Relaxed structures from a DFT study of interstitial H near the interface of SiO2 on GaN(1-100)

They can include metastable forms and reference structures, such as a clean host or a free molecule. Learned potentials proposed many of the starting structures, and made any amorphous part.

A periodic cell (Ga80H5N80O70Si35, charge +1), relaxed in r2SCAN:
270
Lattice="12.7344 0 0 0 10.3688 0 -0.7418 0.9081 25.2844" pbc="T T T"
N 10.9 4.719 0.404
Ga 10.903 2.753 0.581
N 4.579 4.862 0.623
Ga 10.932 7.948 0.64
Ga 1.393 8.037 0.61
N 10.862 9.905 0.642
N 1.478 10.075 0.58
N 7.716 4.632 0.686
N 1.405 4.774 0.661
Ga 7.748 8.033 0.681
Ga 1.414 2.852 0.803
Ga 4.624 2.911 0.803
Ga 4.566 8.074 0.802
N 4.634 10.035 0.815
Ga 7.747 2.725 0.946
N 7.711 10.005 0.891
Ga 12.506 0.244 1.507
Ga 9.339 5.381 1.541
Ga 12.47 5.447 1.472
N 12.526 2.198 1.555
Ga 2.989 5.509 1.603
N 9.348 7.328 1.617
N 12.553 7.397 1.582
Ga 9.354 0.224 1.724
Ga 3.015 0.297 1.706
N 2.997 2.249 1.674
N 9.421 2.17 1.714
Ga 6.183 5.448 1.653
N 2.925 7.45 1.668
N 6.17 7.39 1.677
Ga 6.168 0.28 1.837
N 6.121 2.22 1.823
N 12.51 4.797 3.336
Ga 12.512 2.839 3.429
N 2.976 4.824 3.426
N 9.353 4.787 3.407
Ga 12.535 8.018 3.43
N 12.538 9.984 3.365
Ga 9.378 2.836 3.519
Ga 2.98 2.872 3.521
N 6.158 4.815 3.485
Ga 2.947 8.039 3.51
Ga 6.167 8.012 3.525
Ga 9.355 7.982 3.464
N 9.358 9.94 3.519
N 2.972 9.997 3.494
Ga 6.158 2.867 3.607
N 6.155 9.961 3.603
Ga 1.356 5.442 4.343
Ga 10.947 5.43 4.347
Ga 10.966 0.23 4.385
Ga 1.359 0.261 4.378
N 1.364 2.218 4.37
N 7.782 2.197 4.436
N 10.968 2.188 4.401
Ga 7.775 5.433 4.392
Ga 4.557 5.456 4.405
N 1.36 7.392 4.407
N 4.546 7.4 4.417
N 7.769 7.376 4.414
N 10.962 7.379 4.381
Ga 7.778 0.237 4.457
Ga 4.551 0.258 4.464
N 4.546 2.212 4.45
Ga 1.366 2.844 6.224
Ga 10.944 2.836 6.24
N 1.366 4.798 6.183
N 4.562 4.802 6.232
N 7.765 4.791 6.224
N 10.941 4.792 6.19
Ga 10.959 8.014 6.237
N 1.371 9.981 6.206
N 10.956 9.968 6.217
Ga 4.558 2.85 6.278
Ga 7.771 2.838 6.271
Ga 1.373 8.025 6.255
Ga 4.55 8.024 6.271
Ga 7.763 8.016 6.261
N 4.549 9.975 6.269
N 7.763 9.967 6.271
N 2.953 2.2 7.139
N 12.523 2.196 7.149
Ga 2.954 5.438 7.14
Ga 12.52 5.432 7.149
N 6.167 2.2 7.157
N 9.361 2.196 7.175
Ga 6.169 5.433 7.153
Ga 9.36 5.425 7.155
N -0.196 7.383 7.199
N 2.956 7.39 7.196
N 6.152 7.382 7.163
N 9.369 7.377 7.151
Ga -0.203 10.609 7.161
Ga 2.951 10.615 7.166
Ga 6.155 10.612 7.166
Ga 9.367 10.609 7.161
Ga -0.223 2.837 8.984
Ga 2.961 2.838 8.97
Ga 6.168 2.842 8.994
Ga 9.345 2.835 9.023
N -0.22 4.793 8.984
N 2.954 4.796 8.965
N 6.171 4.794 8.986
N 9.355 4.785 8.99
Ga 6.144 8.017 9.01
Ga 9.373 8.017 8.99
N -0.203 9.966 8.987
N 2.956 9.971 8.988
N 6.146 9.967 8.982
N 9.356 9.972 8.986
Ga -0.178 8.018 9.061
Ga 2.957 8.026 9.062
N 1.37 2.176 9.856
N 4.566 2.184 9.859
N 7.743 2.211 9.947
N 10.935 2.199 9.938
Ga 4.559 5.441 9.876
Ga 7.77 5.406 9.935
Ga 1.37 5.455 9.909
N 7.766 7.359 9.857
N 10.954 7.366 9.947
Ga 1.38 10.58 9.94
Ga 4.551 10.593 9.911
Ga 7.74 10.624 9.877
Ga 10.947 10.608 9.913
Ga 10.93 5.412 9.952
N 4.551 7.391 9.978
N 1.401 7.399 10.077
Ga 1.376 2.867 11.638
Ga 7.773 8.032 11.647
Ga 4.55 2.844 11.662
N 1.358 4.829 11.715
N 4.56 4.801 11.675
N 4.53 9.957 11.727
N 7.722 9.977 11.673
N 10.948 9.951 11.725
Ga 7.713 2.832 11.814
Ga 10.94 2.846 11.78
N 7.785 4.774 11.791
N 10.905 4.793 11.8
Ga 10.957 8.002 11.774
N 1.385 9.93 11.76
Ga 4.573 8.023 11.851
Ga 1.411 8.011 12.021
N 2.949 2.224 12.518
N -0.164 2.143 12.612
N 9.336 2.146 12.642
N 6.249 7.332 12.61
N 9.321 7.418 12.649
Ga 9.325 10.581 12.597
N 6.088 2.138 12.715
Ga 2.982 5.41 12.653
Ga 6.146 5.376 12.652
Ga -0.203 10.543 12.697
Ga 6.133 10.544 12.668
Ga 2.96 10.613 12.723
Ga -0.216 5.365 12.752
Ga 9.339 5.437 12.808
N -0.244 7.318 12.906
N 3.098 7.363 13.113
H 9.363 2.422 13.626
Si 0.034 2.757 14.245
Si 2.892 2.861 14.163
O 2.88 4.449 14.156
O 5.991 4.407 14.181
O 6.092 9.535 14.191
O 9.166 9.772 14.193
H 2.884 10.277 14.198
Si 5.756 2.835 14.322
O -0.197 4.338 14.255
Si 6.373 7.963 14.259
Si 9.219 8.176 14.259
O -0.226 9.61 14.272
Si 12.151 8.068 14.514
O 9.445 5.022 14.584
O 1.506 2.297 14.785
O 4.272 2.352 14.82
Si 3.632 7.469 14.896
O 7.83 7.596 14.893
O 10.606 7.744 14.944
O 5.212 7.074 14.952
O 11.647 1.919 15.054
O 6.678 2.142 15.418
O 3.676 8.91 15.687
O 0.171 7.368 15.752
O 2.862 6.435 15.868
Si 9.342 4.708 16.157
O 7.885 4.132 16.525
Si 11.357 2.296 16.594
O 10.366 3.537 16.599
Si 7.26 2.691 16.816
O 8.235 1.466 17.142
O 9.603 5.882 17.238
O 0.02 2.734 17.267
Si 3.892 9.173 17.288
O 10.774 1.036 17.42
Si 0.095 7.588 17.368
Si 2.785 6.423 17.499
O 0.394 9.171 17.552
O 2.792 10.307 17.661
O 1.241 6.595 17.948
O 3.625 7.724 17.985
O 5.285 9.644 17.997
O 6.271 2.929 18.057
Si 9.353 1.079 18.195
O 3.416 5.113 18.208
O 11.476 7.3 18.184
Si 1.423 9.995 18.468
Si 10.114 6.545 18.611
Si 0.416 2.508 18.811
O 9.033 10.032 18.826
O 0.793 0.966 19.069
O 1.629 3.464 19.144
O 8.936 7.513 19.145
O 9.394 2.249 19.321
O 4.139 2.8 19.4
Si 3.093 4.018 19.363
Si 5.728 2.553 19.518
Si 5.621 9.847 19.596
O 1.802 9.006 19.669
O 11.941 2.937 19.777
Si 8.54 8.899 19.844
O 6.032 1.016 19.867
O 10.433 5.602 19.921
O 6.926 8.975 20.046
Si 10.572 2.399 20.421
O 4.297 9.541 20.51
O 6.383 3.432 20.726
Si 2.899 8.757 20.802
O 3.114 4.638 20.857
O 3.268 7.205 20.882
O 10.865 0.916 20.967
O 8.156 5.351 21.153
O 5.461 5.834 21.219
O 9.394 9.092 21.234
Si 9.756 5.089 21.308
O 10.075 3.505 21.486
Si 6.681 4.801 21.525
Si 3.864 5.883 21.521
O 12.035 8.979 21.759
Si 10.686 9.908 21.788
O 2.052 9.123 22.131
O 10.354 5.771 22.697
Si 0.568 9.265 22.75
O 3.461 5.812 23.111
O 0.332 10.88 23.072
O 6.688 4.694 23.154
O 10.552 10.419 23.317
H 1.27 3.343 23.582
O 2.671 0.875 23.807
O 8.239 11.094 23.816
O 8.272 6.621 23.931
O 5.45 11.114 23.877
Si 9.877 6.48 24.084
O 5.63 6.842 24.114
O 0.541 8.46 24.149
Si 6.898 5.87 24.234
Si 9.776 1.052 24.279
Si 1.148 1.159 24.255
O 0.872 2.844 24.312
O 10.17 2.61 24.356
Si 4.041 6.65 24.358
O 10.449 7.937 24.36
Si 6.885 1.204 24.54
Si 4.059 1.321 24.499
O 3.998 2.921 24.525
O 3.474 8.129 24.515
H 7.054 8.754 24.456
O 6.945 2.777 24.663
H 0.69 6.027 24.981

A periodic cell (Ga80H5N80O70Si35, charge -1), relaxed in r2SCAN:
270
Lattice="12.7344 0 0 0 10.3688 0 -0.7418 0.9081 25.2844" pbc="T T T"
N 10.878 4.674 0.423
Ga 1.435 2.555 0.453
Ga 10.909 2.696 0.616
N 1.391 4.633 0.641
N 7.702 4.587 0.715
N 4.571 4.817 0.662
Ga 10.934 7.911 0.691
Ga 7.719 8.004 0.696
Ga 1.36 8.105 0.662
N 10.816 9.861 0.693
N 4.575 10.004 0.736
Ga 4.502 8.037 0.762
Ga 4.589 2.872 0.874
N 1.372 9.955 0.89
N 7.672 9.973 0.899
Ga 7.723 2.673 0.967
Ga 12.505 5.352 1.462
Ga 12.504 0.203 1.566
N 12.518 2.159 1.555
Ga 9.333 5.339 1.557
Ga 2.924 5.426 1.581
N 9.315 7.287 1.639
N 12.527 7.299 1.613
Ga 2.921 0.237 1.663
Ga 9.32 0.189 1.745
N 2.98 2.191 1.676
Ga 6.157 5.418 1.667
N 2.914 7.365 1.671
N 6.131 7.362 1.675
Ga 6.095 0.231 1.811
N 9.398 2.133 1.75
N 6.119 2.171 1.87
Ga 12.52 2.785 3.386
N 12.497 4.746 3.363
N 2.955 4.772 3.441
N 9.335 4.75 3.434
Ga 12.515 7.978 3.429
Ga 2.94 2.812 3.48
Ga 9.367 2.798 3.537
N 6.143 4.779 3.507
Ga 9.333 7.946 3.475
Ga 2.929 8.003 3.484
Ga 6.132 7.977 3.517
N 12.467 9.933 3.47
N 2.98 9.951 3.532
Ga 6.141 2.826 3.63
N 6.124 9.925 3.6
N 9.321 9.903 3.55
Ga 1.341 5.399 4.336
Ga 10.941 5.39 4.346
Ga 1.342 0.203 4.362
Ga 10.93 0.201 4.418
N 1.346 2.165 4.387
N 10.957 2.16 4.423
Ga 4.525 5.415 4.397
Ga 7.756 5.402 4.397
N 1.346 7.349 4.422
N 7.739 7.345 4.43
N 10.935 7.336 4.407
N 4.525 7.357 4.434
Ga 4.523 0.226 4.465
Ga 7.74 0.205 4.453
N 4.522 2.182 4.47
N 7.768 2.164 4.473
Ga 1.35 2.808 6.21
Ga 10.934 2.809 6.238
N 1.352 4.766 6.203
N 7.749 4.767 6.247
N 10.925 4.765 6.214
Ga 1.358 7.997 6.245
Ga 10.939 7.987 6.238
N 1.356 9.95 6.233
Ga 4.535 2.822 6.275
Ga 7.756 2.812 6.283
N 4.545 4.776 6.25
Ga 4.531 7.998 6.263
Ga 7.74 7.991 6.26
N 4.539 9.947 6.295
N 7.738 9.943 6.289
N 10.922 9.939 6.266
Ga 2.936 5.413 7.139
Ga 12.508 5.407 7.148
N 2.935 2.176 7.159
N 6.148 2.18 7.18
N 9.347 2.175 7.201
N 12.509 2.171 7.17
Ga 6.15 5.41 7.153
Ga 9.346 5.404 7.157
N -0.212 7.359 7.215
N 2.939 7.365 7.213
N 6.132 7.36 7.181
N 9.347 7.354 7.17
Ga 2.934 10.589 7.164
Ga 6.135 10.591 7.172
Ga 9.34 10.588 7.172
Ga 12.515 10.584 7.161
Ga -0.235 2.821 8.985
Ga 2.945 2.823 8.97
Ga 6.153 2.828 8.998
Ga 9.334 2.821 9.029
N -0.231 4.778 9.004
N 2.942 4.781 8.983
N 6.159 4.78 9.005
N 9.343 4.771 9.011
Ga 6.13 8.003 9.009
Ga 9.356 8.002 8.991
N -0.218 9.951 9.007
N 2.943 9.957 9.006
N 6.133 9.952 9.003
N 9.335 9.957 9.012
Ga -0.193 8.003 9.057
Ga 2.942 8.011 9.057
N 1.357 2.167 9.877
N 4.551 2.174 9.876
Ga 1.359 5.443 9.914
Ga 4.546 5.429 9.879
Ga 7.758 5.395 9.941
N 7.751 7.347 9.874
Ga 1.366 10.57 9.942
Ga 4.536 10.583 9.913
Ga 7.723 10.613 9.887
Ga 10.932 10.597 9.916
N 7.73 2.2 9.966
N 10.924 2.188 9.958
Ga 10.92 5.401 9.955
N 4.536 7.379 9.991
N 10.94 7.355 9.963
N 1.387 7.388 10.091
Ga 1.367 2.863 11.648
Ga 4.54 2.838 11.667
N 1.353 4.827 11.732
N 4.551 4.797 11.69
Ga 7.762 8.025 11.652
N 10.935 9.947 11.739
N 4.519 9.953 11.74
N 7.709 9.97 11.691
Ga 7.706 2.826 11.819
Ga 10.932 2.841 11.788
N 7.78 4.769 11.811
N 10.901 4.789 11.816
Ga 4.564 8.018 11.846
Ga 10.945 7.998 11.778
N 1.373 9.929 11.774
Ga 1.398 8.008 12.015
N 2.941 2.219 12.535
N -0.174 2.144 12.637
N 6.238 7.327 12.623
Ga 9.313 10.576 12.604
N 6.08 2.134 12.727
N 9.328 2.141 12.659
Ga 2.975 5.412 12.664
Ga 6.138 5.37 12.659
N 9.31 7.415 12.663
Ga -0.215 10.543 12.701
Ga 6.121 10.539 12.674
Ga 2.949 10.606 12.73
Ga -0.223 5.367 12.76
Ga 9.338 5.433 12.819
N -0.254 7.322 12.922
N 3.091 7.374 13.115
H 9.352 2.417 13.643
Si 2.896 2.859 14.174
O 2.894 4.446 14.168
O 5.991 4.404 14.197
O 6.079 9.532 14.204
O 9.149 9.77 14.205
H 2.879 10.27 14.208
Si 0.038 2.765 14.262
Si 5.755 2.83 14.329
O -0.179 4.348 14.271
Si 6.359 7.96 14.266
Si 9.206 8.174 14.268
O -0.249 9.624 14.285
Si 12.136 8.081 14.523
O 9.499 5.032 14.6
O 1.509 2.303 14.803
O 4.274 2.347 14.835
Si 3.617 7.496 14.891
O 7.817 7.591 14.904
O 5.192 7.078 14.962
O 10.594 7.75 14.957
O 11.663 1.946 15.104
O 6.685 2.141 15.423
O 3.676 8.912 15.73
O 2.806 6.46 15.821
O 0.16 7.405 15.77
Si 9.393 4.726 16.176
O 7.946 4.11 16.502
Si 11.403 2.325 16.649
O 10.466 3.613 16.657
Si 7.263 2.704 16.817
O 8.214 1.474 17.186
O 0.085 2.683 17.336
O 9.574 5.916 17.254
Si 3.908 9.12 17.342
O 10.766 1.073 17.441
Si 2.754 6.383 17.446
Si 0.094 7.587 17.39
O 0.442 9.145 17.637
O 2.826 10.26 17.753
O 1.221 6.554 17.934
O 6.244 3.012 18.02
O 3.347 5.004 18.041
O 3.63 7.641 17.982
O 5.316 9.57 18.034
Si 9.355 1.131 18.236
O 11.462 7.319 18.179
Si 10.095 6.584 18.626
Si 1.469 9.935 18.585
Si 0.444 2.449 18.893
O 9.058 10.096 18.895
O 8.927 7.573 19.131
O 0.809 0.906 19.165
O 9.406 2.344 19.308
O 1.681 3.363 19.277
Si 3.099 4.077 19.35
Si 5.789 2.627 19.517
O 4.208 2.932 19.53
Si 5.667 9.897 19.615
O 6.102 1.075 19.765
O 11.954 2.921 19.813
O 1.89 8.934 19.759
O 10.431 5.656 19.933
Si 8.586 8.941 19.902
O 6.969 9.043 20.115
Si 10.551 2.459 20.456
O 4.334 9.706 20.527
O 6.526 3.452 20.702
O 3.027 4.949 20.692
O 10.748 0.982 21.019
Si 2.961 8.931 20.966
O 8.165 5.449 21.168
O 5.462 5.793 21.201
O 3.437 7.44 21.247
Si 9.76 5.162 21.337
O 9.502 9.064 21.25
O 10.053 3.576 21.492
Si 6.719 4.822 21.542
Si 3.888 5.96 21.584
H 1.431 3.23 21.671
O -0.548 9.229 21.783
Si 10.742 9.962 21.841
O 2.119 9.526 22.187
O 1.194 3.343 22.595
O 10.364 5.816 22.713
Si 0.637 9.644 22.872
O 0.323 0.869 23.136
O 3.514 5.676 23.141
O 6.715 4.665 23.155
O 10.571 10.399 23.374
O 2.674 1.296 23.662
Si 1.225 2.115 23.668
O 8.232 11.013 23.831
O 5.446 11.133 23.852
O 8.265 6.584 23.96
Si 9.873 6.462 24.133
O 5.622 6.78 24.135
O 0.575 8.687 24.153
Si 9.76 1.007 24.336
Si 6.898 5.823 24.271
O 10.116 2.572 24.377
Si 4.032 6.561 24.391
O 10.434 7.92 24.395
Si 6.883 1.173 24.542
Si 4.053 1.403 24.462
O 3.453 8.04 24.488
H 7.021 8.707 24.472
O 4.26 2.984 24.609
O 7.058 2.741 24.674
H 0.679 5.928 24.977

A periodic cell (Ga80H5N80O70Si35, charge +1), relaxed in HSE06:
270
Lattice="12.7344 0 0 0 10.3688 0 -0.7418 0.9081 25.2844" pbc="T T T"
N 10.897 4.718 0.417
Ga 10.918 2.752 0.595
N 4.577 4.841 0.626
Ga 10.936 7.946 0.649
Ga 1.384 8.054 0.601
N 10.849 9.904 0.64
N 1.454 10.054 0.6
Ga 1.381 2.82 0.696
N 7.717 4.612 0.689
N 1.392 4.764 0.672
Ga 7.746 8.012 0.702
Ga 4.547 8.03 0.827
N 4.612 10.006 0.824
Ga 4.579 2.912 0.863
N 7.693 9.997 0.906
Ga 7.737 2.711 0.953
Ga 12.511 0.247 1.514
Ga 9.348 5.372 1.546
Ga 12.48 5.441 1.48
N 12.506 2.197 1.581
Ga 2.957 5.491 1.601
N 9.344 7.321 1.621
N 12.549 7.392 1.588
Ga 9.356 0.209 1.727
Ga 2.964 0.276 1.7
N 2.984 2.231 1.655
N 9.393 2.155 1.692
Ga 6.179 5.431 1.658
N 2.912 7.431 1.675
N 6.165 7.373 1.685
N 6.103 2.212 1.825
Ga 6.145 0.268 1.851
N 12.503 4.794 3.347
Ga 12.505 2.833 3.425
N 2.97 4.81 3.426
N 9.346 4.776 3.407
Ga 12.529 8.011 3.431
N 12.524 9.976 3.375
Ga 9.367 2.824 3.513
Ga 2.963 2.857 3.507
N 6.152 4.803 3.486
Ga 2.936 8.027 3.513
Ga 6.159 7.998 3.535
Ga 9.351 7.972 3.471
N 9.348 9.933 3.518
N 2.962 9.987 3.495
Ga 6.146 2.857 3.618
N 6.143 9.95 3.606
Ga 1.349 5.431 4.345
Ga 10.959 0.225 4.388
Ga 1.347 0.251 4.379
N 1.356 2.208 4.368
N 4.532 2.203 4.447
N 7.771 2.188 4.432
N 10.952 2.183 4.398
Ga 4.545 5.444 4.404
Ga 7.77 5.422 4.394
Ga 10.943 5.422 4.35
N 1.353 7.383 4.41
N 4.537 7.389 4.418
N 7.763 7.367 4.416
N 10.954 7.371 4.384
Ga 4.534 0.248 4.466
Ga 7.769 0.227 4.458
Ga 1.361 2.836 6.22
Ga 10.935 2.83 6.236
N 1.362 4.791 6.185
N 4.556 4.795 6.231
N 7.76 4.784 6.224
N 10.934 4.785 6.192
Ga 10.953 8.007 6.237
N 1.365 9.974 6.208
N 10.947 9.962 6.218
Ga 4.548 2.842 6.276
Ga 7.765 2.83 6.271
Ga 1.367 8.017 6.255
Ga 4.543 8.016 6.272
Ga 7.757 8.008 6.264
N 4.542 9.967 6.269
N 7.756 9.96 6.27
N 2.947 2.194 7.139
N 12.516 2.191 7.144
Ga 2.948 5.431 7.14
Ga 12.515 5.425 7.147
N 6.159 2.194 7.153
N 9.353 2.191 7.173
Ga 6.163 5.425 7.152
Ga 9.355 5.419 7.155
N -0.203 7.377 7.197
N 2.95 7.384 7.195
N 6.146 7.376 7.161
N 9.363 7.371 7.151
Ga -0.21 10.604 7.159
Ga 2.944 10.608 7.166
Ga 6.147 10.605 7.164
Ga 9.36 10.602 7.16
Ga -0.227 2.833 8.978
Ga 2.957 2.834 8.97
Ga 6.163 2.837 8.991
Ga 9.34 2.831 9.02
N -0.223 4.79 8.983
N 2.952 4.792 8.964
N 6.168 4.79 8.985
N 9.351 4.781 8.99
Ga 6.14 8.012 9.007
Ga 9.369 8.012 8.989
N -0.208 9.962 8.983
N 2.952 9.967 8.986
N 6.142 9.962 8.977
N 9.351 9.968 8.983
Ga -0.183 8.013 9.058
Ga 2.953 8.022 9.06
N 1.365 2.175 9.854
N 4.563 2.182 9.859
N 7.737 2.208 9.943
N 10.931 2.197 9.931
Ga 4.555 5.436 9.874
Ga 7.766 5.402 9.935
Ga 10.928 5.409 9.949
Ga 1.367 5.451 9.906
N 7.762 7.355 9.854
N 10.951 7.364 9.945
Ga 1.375 10.578 9.935
Ga 4.548 10.59 9.907
Ga 7.735 10.62 9.872
Ga 10.943 10.605 9.907
N 4.547 7.387 9.973
N 1.397 7.396 10.072
Ga 1.372 2.867 11.635
Ga 7.77 8.03 11.642
Ga 4.551 2.841 11.664
N 1.359 4.83 11.711
N 4.559 4.798 11.672
N 10.946 9.95 11.717
N 4.53 9.955 11.721
N 7.719 9.975 11.665
Ga 7.711 2.83 11.812
Ga 10.939 2.845 11.774
N 7.785 4.772 11.791
N 10.904 4.793 11.796
Ga 4.573 8.021 11.844
Ga 10.956 8.002 11.771
N 1.382 9.929 11.753
Ga 1.409 8.01 12.016
N 2.946 2.223 12.51
N -0.168 2.144 12.607
N 9.336 2.142 12.631
Ga 6.144 5.372 12.648
N 6.248 7.328 12.602
N 9.319 7.418 12.641
Ga 9.323 10.577 12.586
N 6.09 2.135 12.719
Ga -0.216 5.367 12.745
Ga 2.982 5.407 12.651
Ga -0.206 10.544 12.687
Ga 6.132 10.541 12.661
Ga 2.958 10.612 12.712
Ga 9.341 5.438 12.807
N -0.245 7.321 12.902
N 3.099 7.366 13.097
H 9.365 2.412 13.614
O 2.881 4.441 14.148
Si 0.036 2.76 14.238
Si 2.89 2.857 14.154
O -0.184 4.339 14.242
O 5.983 4.4 14.172
Si 6.372 7.96 14.248
Si 9.214 8.177 14.248
O 6.093 9.529 14.178
O 9.157 9.769 14.179
H 2.882 10.272 14.193
Si 5.75 2.833 14.326
O -0.233 9.613 14.258
Si 12.145 8.077 14.508
O 9.467 5.043 14.584
O 1.505 2.294 14.771
O 4.267 2.345 14.807
O 5.208 7.074 14.934
Si 3.634 7.483 14.878
O 7.827 7.596 14.88
O 10.602 7.753 14.929
O 11.649 1.939 15.056
O 6.652 2.158 15.447
O 3.693 8.915 15.681
O 2.846 6.455 15.835
O 0.157 7.395 15.757
Si 9.359 4.726 16.155
O 7.899 4.147 16.496
Si 11.371 2.319 16.596
O 10.389 3.566 16.602
Si 7.266 2.722 16.823
O 8.242 1.502 17.149
O 9.596 5.89 17.25
O 0.039 2.736 17.266
Si 3.895 9.164 17.284
O 10.777 1.061 17.41
Si 0.092 7.594 17.373
Si 2.779 6.423 17.463
O 0.396 9.167 17.59
O 2.793 10.292 17.651
O 1.242 6.595 17.927
O 3.627 7.71 17.963
O 5.279 9.637 18.009
O 6.31 2.991 18.083
O 3.41 5.103 18.143
Si 9.363 1.099 18.191
O 11.478 7.295 18.186
Si 1.439 9.994 18.483
Si 10.111 6.557 18.617
Si 0.437 2.514 18.811
O 9.039 10.043 18.797
O 0.818 0.975 19.066
O 1.648 3.47 19.143
O 8.938 7.531 19.143
O 9.413 2.248 19.334
Si 3.103 4.046 19.335
O 4.159 2.839 19.397
Si 5.741 2.586 19.523
Si 5.63 9.873 19.596
O 1.841 9.019 19.687
O 6.041 1.045 19.843
O 11.954 2.948 19.759
Si 8.554 8.925 19.831
O 10.429 5.624 19.931
O 6.942 9.013 20.046
Si 10.6 2.412 20.421
O 4.319 9.595 20.531
O 6.38 3.439 20.76
O 3.138 4.721 20.797
Si 2.921 8.821 20.845
O 10.898 0.937 20.975
O 3.316 7.283 20.983
O 8.171 5.347 21.178
O 5.491 5.856 21.237
O 9.419 9.121 21.208
Si 9.775 5.096 21.318
O 10.097 3.517 21.482
Si 6.697 4.813 21.538
Si 3.891 5.916 21.526
O 12.056 9.013 21.783
Si 10.705 9.93 21.785
O 2.068 9.235 22.15
O 10.351 5.774 22.712
Si 0.581 9.323 22.785
O 3.521 5.774 23.117
O 0.293 10.904 23.131
O 6.699 4.698 23.178
O 10.496 10.43 23.308
O 2.604 1.021 23.845
O 8.206 11.153 23.829
O 5.411 11.008 23.875
O 8.28 6.635 23.954
Si 9.888 6.479 24.099
O 5.641 6.852 24.148
O 0.568 8.461 24.147
Si 6.911 5.887 24.249
Si 9.759 1.064 24.287
Si 1.046 1.331 24.274
O 10.091 2.627 24.369
O 0.759 2.894 24.372
H 5.275 2.985 24.404
Si 4.05 6.634 24.363
O 10.456 7.932 24.376
Si 4.021 1.195 24.505
O 4.243 2.868 24.518
O 3.479 8.107 24.525
H 7.053 8.79 24.46
Si 6.835 1.125 24.556
O 6.677 2.727 24.658
H 0.68 6.003 24.99
